Computed values

At the r2SCAN+rVV10 level, Ti2ZnN [P63/mmc] (+2% biaxial strain in the (0001) plane) shows an average volume per atom of 13.3 Å³/atom.
At the SevenNet-0 (machine-learned potential) level, Ba3OZn [Pm-3m] shows an average volume per atom of 33.8 Å³/atom.